Formula; Space group; Case; Method; Remark; Result
AsNa2Rb; Fm-3m, No. 225; -; r2SCAN; -; conduction-band effective mass 0.12 mₑ
Al4H4S3Se; P1, No. 1; -; r2SCAN; doubtful; reciprocal of the direction-averaged inverse hole effective mass 2.626 mₑ
As2H2O6Zr; P-3m1, No. 164; -; OFR2; doubtful: it includes the strain energy of another functional's geometry; formation energy from the elements -1.5 eV per atom
AlCuTi2; Amm2, No. 38; -; r2SCAN+SOC; -; atomic volume 15 A^3/atom
CuPtW; I4mm, No. 107; -; r2SCAN; -; formation energy from the elements 0.0 eV per atom
AgCs2F6Rh; Fm-3m, No. 225; in the unit cell of Cs2KRhF6; r2SCAN; without LO-TO splitting; highest Γ-point phonon frequency 472 cm^-1
Mg3RhSc2; P4/mmm, No. 123; -; r2SCAN-L; -; formation energy from the elements -0.4 eV per atom
AgBSe2; I-42d, No. 122; -; PET-OMAD-S (machine-learned potential); -; atomic volume 19 A^3/atom